formula  symmetry  case  method  remark  CBM effective mass [m0]
Mg4Zn3O7  No. 166  at 8 GPa  LDA  -  0.33
In2Al3AsP4  No. 160  (0001) in-plane biaxial strain of +1.6%  r²SCAN  -  0.37
Tl2GeSe3  No. 2  (001) in-plane biaxial strain of -1.5%  r²SCAN  -  0.40
Ge3Cl8  F-43c  at 4 GPa  PBEsol+D3(BJ)  -  1.40
C7H11NO4  P21  at 2 GPa  vdW-DF3-opt1  doubtful  3.77
CsK2InBr4  I4/mmm  at 4 GPa  GLLB-SC  -  0.44
Na2NbVS4  No. 187  -  HSE06  -  0.47
ThRhP  F-43m  -  TASK  -  0.38
Cd5S2SeTe2  Cm  -  r²SCAN  -  0.11
C28H14O6  No. 14  at 8 GPa  rVV10  doubtful: the cell isn't fully relaxed  1.51
sodium bismuth titanate  No. 146  -  mBJ  -  1.74
Sr4ZnCdSi4O2S12  No. 81  -  r²SCAN  -  0.40